{"compound": "Au4AgBa2Ge3", "space_group": "P-4m2, #115", "method": "r²SCAN", "wavelength (dip in reflectance) [nm]": 720, "reflectance (dip in reflectance) [%]": 48}
{"compound": "Li13Sn5", "space_group": "P-3m1", "method": "r²SCAN", "wavelength (dip in reflectance) [nm]": 540, "reflectance (dip in reflectance) [%]": 32}
{"compound": "Ru4InSn6", "space_group": "I-42m", "method": "r²SCAN", "wavelength (dip in reflectance) [nm]": 720, "reflectance (dip in reflectance) [%]": 43}
{"compound": "Ta3CSe3", "space_group": "R-3, #148", "method": "r2SCAN+rVV10", "wavelength (dip in reflectance) [nm]": 580, "reflectance (dip in reflectance) [%]": 40}
{"compound": "Hf3GeAs2", "space_group": "Immm, #71", "method": "r²SCAN", "wavelength (dip in reflectance) [nm]": 690, "reflectance (dip in reflectance) [%]": 35}
{"compound": "Ag2Zn2Al", "space_group": "C2/c", "method": "r²SCAN", "wavelength (dip in reflectance) [nm]": 740, "reflectance (dip in reflectance) [%]": 56}
{"compound": "ScTiS", "space_group": "P4/nmm", "method": "r²SCAN", "wavelength (dip in reflectance) [nm]": 570, "reflectance (dip in reflectance) [%]": 39}
{"compound": "SrLa4Te5", "space_group": "I4/mmm", "method": "r2SCAN+rVV10", "wavelength (dip in reflectance) [nm]": 510, "reflectance (dip in reflectance) [%]": 10}
{"compound": "Ga2Au", "space_group": "Fm-3m, #225", "method": "r²SCAN", "wavelength (dip in reflectance) [nm]": 610, "reflectance (dip in reflectance) [%]": 55}
{"compound": "ZrSc2P2", "space_group": "P4/mbm, #127", "method": "r²SCAN", "wavelength (dip in reflectance) [nm]": 440, "reflectance (dip in reflectance) [%]": 39}
{"compound": "CeYBiO2", "space_group": "I4mm", "method": "r²SCAN", "wavelength (dip in reflectance) [nm]": 490, "reflectance (dip in reflectance) [%]": 19}
{"compound": "PtLaGeO", "space_group": "P4/nmm, #129", "method": "r²SCAN", "wavelength (dip in reflectance) [nm]": 720, "reflectance (dip in reflectance) [%]": 27}
{"compound": "AlMnCrV", "space_group": "F-43m, #216", "method": "r²SCAN", "wavelength (dip in reflectance) [nm]": 580, "reflectance (dip in reflectance) [%]": 46}
{"compound": "Al10Ir2Y", "space_group": "Cmcm, #63", "method": "r²SCAN", "wavelength (dip in reflectance) [nm]": 700, "reflectance (dip in reflectance) [%]": 56}
{"compound": "Sn2RuY2", "space_group": "Ibam, #72", "method": "r²SCAN", "wavelength (dip in reflectance) [nm]": 480, "reflectance (dip in reflectance) [%]": 41}
{"compound": "Sc4HfCu5", "space_group": "P4/mmm", "method": "r²SCAN", "wavelength (dip in reflectance) [nm]": 460, "reflectance (dip in reflectance) [%]": 30}
{"compound": "Nb5Te", "space_group": "Cmmm", "method": "r²SCAN", "wavelength (dip in reflectance) [nm]": 400, "reflectance (dip in reflectance) [%]": 53}
{"compound": "Al3GaAg4Ca2", "space_group": "P-4m2, #115", "method": "r²SCAN", "wavelength (dip in reflectance) [nm]": 740, "reflectance (dip in reflectance) [%]": 73}
{"compound": "Al3Au2PtZrHf2", "space_group": "Amm2, #38", "method": "r²SCAN", "wavelength (dip in reflectance) [nm]": 480, "reflectance (dip in reflectance) [%]": 47}
{"compound": "Pt4YSrSi4", "space_group": "P4mm, #99", "method": "r²SCAN", "wavelength (dip in reflectance) [nm]": 430, "reflectance (dip in reflectance) [%]": 33}
{"compound": "Ag4NiMg5", "space_group": "P4/mmm, #123", "method": "r²SCAN", "wavelength (dip in reflectance) [nm]": 610, "reflectance (dip in reflectance) [%]": 66}
{"compound": "PtTi4C2", "space_group": "Cmcm, #63", "method": "r²SCAN", "wavelength (dip in reflectance) [nm]": 570, "reflectance (dip in reflectance) [%]": 44}
{"compound": "Ga2InRhSc3Ge2", "space_group": "Amm2, #38", "method": "r²SCAN", "wavelength (dip in reflectance) [nm]": 560, "reflectance (dip in reflectance) [%]": 48}
{"compound": "Ru2NbSc", "space_group": "P4/mmm, #123", "method": "r²SCAN", "wavelength (dip in reflectance) [nm]": 410, "reflectance (dip in reflectance) [%]": 51}